compound, case, method, remark, thermochemical onset at 0 K [eV]
electron-induced dipolar dissociation of gaseous ZrCl(NH2)3 into Cl⁻ and Zr(NH2)3⁺, -, r2SCAN-D4//ωB97X-D3(BJ), not checked against measurements, 7.38
the gas-phase dissociative ionization e⁻ + MnCl(CO) → Mn(CO)⁺ + Cl + 2 e⁻, -, ωB97M-V//ωB97X-D3(BJ), not checked against measurements, 11.04
the gas-phase dissociative ionization e⁻ + AlCl(OH) → AlCl + OH⁺ + 2 e⁻, -, CCSD(T)//ωB97X-D3(BJ), not checked against measurements, 16.32
gas-phase dissociative ionization e⁻ + SiH2(NMe3) → SiH(NMe3) + H⁺ + 2 e⁻, -, r2SCAN-D4//ωB97X-D3(BJ), not checked against measurements, 16.78
gas-phase dissociative electron attachment e⁻ + MeCN → CH2CN + H⁻, parent molecule: acetonitrile, PBE0-D3(BJ)//ωB97X-D3(BJ), not checked against measurements, 3.32
"dissociative (e,2e) reaction of gas-phase XeF3 leading to neutral XeF2 and the F⁺ ion", -, CCSD(T)//ωB97X-D3(BJ), not checked against measurements, 17.35
electron-induced dipolar dissociation of gaseous GeBrI3 into I⁻ and GeBrI2⁺, -, r2SCAN-D4//ωB97X-D3(BJ), not checked against measurements, 7.04
gas-phase dissociative electron attachment e⁻ + Ta(NtBu)H3 → Ta(NtBu)H2⁻ + H, -, r2SCAN-D4//ωB97X-D3(BJ), not checked against measurements; a ground state's spin is unsure, 2.49
ScF⁺ + F + 2e⁻ channel in electron ionization of gaseous ScF2, -, ωB97M-V//ωB97X-D3(BJ), "not checked against measurements; unsure, as CCSD(T) disagrees", 12.83
gas-phase dissociative electron attachment e⁻ + LaCl3(OMe2) → LaCl2(OMe2)⁻ + Cl, -, PBE0-D3(BJ)//ωB97X-D3(BJ), not checked against measurements, 4.93
gas-phase dissociative electron attachment e⁻ + Si(OMe)3(OtBu) → Si(OMe)2(OtBu) + OCH3⁻, -, B2GP-PLYP-D3(BJ)//ωB97X-D3(BJ), not checked against measurements, 3.83
gas-phase dissociative electron attachment e⁻ + GeCl2(NMe2) → GeCl2⁻ + NMe2, -, PBE0-D3(BJ)//ωB97X-D3(BJ), not checked against measurements, -0.23
gas-phase DEA channel MoO2Cl(OH) + e⁻ → MoO2Cl + OH⁻, -, B2GP-PLYP-D3(BJ)//ωB97X-D3(BJ), not checked against measurements, 2.95
the gas-phase dissociative electron attachment e⁻ + TaCl2I → TaCl2 + I⁻, -, PBE0-D3(BJ)//ωB97X-D3(BJ), not checked against measurements; a ground state's spin is unsure, 0.37
gas-phase dissociative electron attachment e⁻ + ReO(OMe) → Re(OMe)⁻ + O, -, ωB97M-V//ωB97X-D3(BJ), not checked against measurements, 5.99
gas-phase dissociative ionization e⁻ + PH2(iPr) → PH2⁺ + iPr + 2 e⁻, -, PBE0-D3(BJ)//ωB97X-D3(BJ), not checked against measurements, 12.69
the gas-phase dissociative electron attachment e⁻ + 1-C6H12 → CH3CH2CH2CHCHCH2⁻ + H, parent molecule: 1-hexene, r2SCAN-D4//ωB97X-D3(BJ), not checked against measurements, 2.88
the gas-phase dissociative ionization e⁻ + LaH2(NH2) → LaH(NH2)⁺ + H + 2 e⁻, -, B2GP-PLYP-D3(BJ)//ωB97X-D3(BJ), not checked against measurements, 8.01
formation of the OH⁺ fragment ion via e⁻ + Pd(OH) → Pd + OH⁺ + 2e⁻ in the gas phase, -, CCSD(T)//ωB97X-D3(BJ), not checked against measurements, 15.26
gas-phase ion-pair formation e⁻ + RuMeCl3 → RuMeCl2⁺ + Cl⁻ + e⁻, -, CCSD(T)//ωB97X-D3(BJ), not checked against measurements; some of this molecule's thresholds have a large triples correction; a ground state's spin is unsure, 8.16
"dissociative (e, 2e) ionization of an isolated InH3(AsH3) molecule into free AsH3 and the loosely bound complex InH3⁺", -, ωB97M-V//ωB97X-D3(BJ), not checked against measurements, 9.94
the gas-phase dissociative ionization e⁻ + GaMeF2 → GaF2⁺ + CH3 + 2 e⁻, -, PBE0-D3(BJ)//ωB97X-D3(BJ), not checked against measurements, 12.53
electron-induced dipolar dissociation of gaseous H3PO4 into PO(OH)2⁺ and OH⁻, parent molecule: phosphoric acid, PBE0-D3(BJ)//ωB97X-D3(BJ), not checked against measurements, 11.56
the gas-phase dissociative ionization e⁻ + MoCl(NCMe) → Mo(NCMe) + Cl⁺ + 2 e⁻, NCMe: acetonitrile, PBE0-D3(BJ)//ωB97X-D3(BJ), not checked against measurements; a ground state's spin is unsure, 17.47